r2SCAN predicts that Hf5W in Cmmm has a volume of 21.1 Å³/atom.
PBEsol predicts that Zr6Mn7 in R-3m has a lowest optical phonon at the zone centre (negative if imaginary) of 74.48 cm⁻¹.
r2SCAN gives Sr2Cu3O5 in Immm a volume of 12.4 Å³/atom.
TM predicts that Ru7Rh2Ni in P3m1 has a density of states within about 0.4 eV of the Fermi level of 1.046 states/eV per atom.